DFT results

Formula; Symmetry; Method; Energy separation ΔE to the next valence band [eV]
triclinic C6H15ClN4O2; P1; r2SCAN+rVV10; 0.03
triclinic C10H22Cl6Ga2Se2; P-1; r2SCAN+rVV10; 0.01
monoclinic C13H12O6; P21; r2SCAN+rVV10; 0.00
Cd2SeS; P3m1; r2SCAN+rVV10; 0.00